Simulation summary

Task: estimate the HSE06 hybrid DFT result for interstitial K in CaF2 (space group Fm-3m) (remark: the guest may have taken a host atom's site; this charge state isn't settled).
Answer: d$_{min}$(K–F), q = -1 2.40 Å